Within r²SCAN+rVV10, a t-ZrO$_{2}$ (101) slab in vacuum (P42/nmc, 5 cation layers) (indexed on a 3.6 × 3.6 × 5.2 Å cell, at +1.5% biaxial strain, bare) (remark: not checked against measurements; it may have no barrier to the lower form; only metastable) is found to have an eff. coordination no., cation layer 1 from the surface, avg. of both faces of 5.5, an eff. coordination no., cation layer 2 from the surface, avg. of both faces of 6.6 and an eff. coordination no., cation layer 3 from the surface, avg. of both faces of 6.6.

a t-HfO$_{2}$ (101) slab in vacuum (P42/nmc, 5 cation layers) (indexed on a 3.6 × 3.6 × 5.2 Å cell, 1×2 cell, bare) was studied in r²SCAN+rVV10 (remark: not checked against measurements; it may have no barrier to the lower form; only metastable), where its eff. coordination no., cation layer 1 from the surface, avg. of both faces equals 5.8, its eff. coordination no., cation layer 2 from the surface, avg. of both faces equals 6.9 and its eff. coordination no., cation layer 3 from the surface, avg. of both faces equals 6.8.